Calculated properties

Hf2GaC in P63/mmc by r2SCAN -> energy of formation -0.85 eV/atom
iridium trifluoride (IrF₃) in R3̄c, rhombohedral, (101̄0) facet, atoms: as cut by band alignment in G0W0 (on r2SCAN's bands) -> ionisation energy by G0W0 7.34 eV, electron affinity by G0W0 3.82 eV
intermetallic ZrBi in Cmcm, orthorhombic, face: (0 0 1), rich: Bi by r2SCAN -> surface energy of the lowest termination of (001) at the Bi-rich limit 0.67 J/m², work function of the lowest termination of (001) at the Bi-rich limit 4.50 eV
gallium antimonate (GaSbO₄) in Cmmm, orthorhombic by HSE06 -> calculated band gap 2.99 eV